4H-SiC, O_i-Al_Si complex, 4H polytype, charge state +1, point group Cs / HSE06 at r²SCAN's lattice / bond length O-C (at the defect): 1.308 Å / bond length Al-O (at the defect): 1.936 Å
aminated (001) surface of monoclinic HfO2 with 3.8 bridging NH2 and 3.8 bridging OH groups per nm², O atom (bonded to C, and to Hf of the surface; accepting an H bond from N) of intact adsorbed HCOOH, 0.95 nm⁻² coverage / r²SCAN+rVV10 (remark: the surface is metastable, as it has a lower form; at best metastable, as a reacted form is lower) / bond length O-C: 1.22 Å / bond length O-Hf (to the surface): 2.38 Å / hydrogen-bond length from H to its acceptor (accepted from N): 2.21 Å / height above the adsorbate-free surface's top heavy atom: 0.9 Å
(101) surface of α-cristobalite SiO2 with a single-silanol density of 4.9 nm⁻², O atom (in C5CrO5; bonded to C) of the adsorbed product of the step Cr(CO)6 → Cr(CO)5* + CO, 0.61 nm⁻² coverage / r²SCAN+rVV10 (remark: the product may have lower forms) / bond length O-C: 1.15 Å / height above the adsorbate-free surface's top heavy atom: 4.4 Å
fluorinated (111)-oriented bixbyite Y2O3 surface with 3.1 μ-F per nm², O atom (in CHO2; bonded to C, and to Y of the surface) of reacted HCOOH (split into CHO2 (on Y) and H (on O)), 0.52 nm⁻² coverage / r²SCAN+rVV10 (remark: other products may be lower) / bond length O-C: 1.24 Å / bond length O-Y (to the surface): 2.36 Å / height above the adsorbate-free surface's top heavy atom: 0.9 Å
pristine anatase TiO2(101), O atom (bonded to C; one of 4 alike) of intact adsorbed W(CO)6, 0.86 nm⁻² coverage / r²SCAN+rVV10 / bond length O-C: 1.14 Å / height above the adsorbate-free surface's top heavy atom: 1.6 Å